| Crystal | Theory | D-band centre [eV] | Lowest exchange energy with the second layer [eV] | Overpotential of oxygen reduction [V] | Dissolution potential [V] |
|---|---|---|---|---|---|
| Au/Pd(111) surface strained by −2% | PBE | -3.48 | 0.21 | 0.910 | 1.60 |